Calculated properties

2H-MoS2 (P63/mmc), Se on S's site next to interstitial H, 2H polytype, at the measured lattice, charge -1, Cs symmetry by PBEsol => bond length r(H–S) in the defect centre 1.503 Å